{"formula": "Rb3VSeTe3", "sg": "R3m", "case": "in the unit cell of Rb3NbSeTe3", "xc": "hybrid DFT (HSE06)", "CBM effective mass [m_e]": 1.24}